Computed values

## Ag2ZnIn2S5 in No. 8, (010) surface plane, 7.9-Å-thick slab
r2SCAN results
mean distance to the nearest neighbour: 2.385 Å
distance between the film's outermost nuclei: 6.760 Å
shortest distance between two atoms: 2.255 Å

## HgAsP in No. 160
HSE06 results
remark: doubtful
calculated band gap: 0.4 eV

## Ca2CuO3 in Immm, As substituting for O (next to 1 Cu), 1 in 15
PBEsol+DMFT results
largest lasting moment of a d shell in the paramagnet: 0.018 μB
largest instantaneous moment of a d shell: 0.570 μB

## Sn5Ge9 in Cm
r2SCAN results
density of states within about 0.4 eV of the Fermi level: 0.050 states/eV per atom

## CoNiCu2 in No. 166, (11-20) surface plane, 7.4-Å-thick slab
TM results
work function: 4.5 eV

## KCuSi2 in No. 123
PET-OMAD-S (machine-learned potential) results
volume: 38 Å³ per atom

## Zr2Ni2P3 in No. 2, Fe(Ni) center (site 1 of 2), 1 out of 8
r2SCAN results
density of states within about 0.4 eV of the Fermi level: 0.466 states/eV per atom

## AlB2-type TiB2 in P6/mmm, Bi substituting for Ti, 1 in 8
LAK results
density of states within about 0.4 eV of the Fermi level: 0.212 states/eV per atom

## Nb2V2C3 in C2/m
PET-MAD-S 1.6 (machine-learned potential) results
volume: 11 Å³ per atom

## UVMoO6 in No. 8
HSE06 results
largest spin moment on one atom: 1.811 μB

## ordered Mg3In0.5Al0.5 in No. 123
HLE17 results
density of states within about 0.4 eV of the Fermi level: 0.410 states/eV per atom

## HfTaS3Se in No. 6
HSEsol results
density of states within about 0.2 eV of the Fermi level: 0.288 states/eV per atom